{"formula": "tetragonal LiHF2", "sg": "P4/mmm, tetragonal", "xc": "PBE", "formation energy [eV/atom]": -0.62, "observed": "LiHF2 (R-3m): formation enthalpy -945.3 kJ/mol (298 K)"}
{"formula": "TaNbMo2", "sg": "C2/m", "xc": "BLYP", "remark": "doubtful: it includes the strain energy of another functional's geometry", "formation energy [eV/atom]": -0.04}